Calculated properties

Crystal	Case	Method	Remark	Energy difference from the polar Pca2_1 film, E − E_film(Pca2_1) [meV per formula unit]
Ti-doped tetragonal Hf0.5Zr0.5O2 (P42/nmc) with 6.25% of the cation sites substituted	0% biaxial strain relative to the polar phase's (111) plane, lowest-energy orientation for this phase, one Hf15Zr15Ti2O64 SQS cell	DFT-r2SCAN	the same calculation in r2SCAN+rVV10 missed its lab check	35.6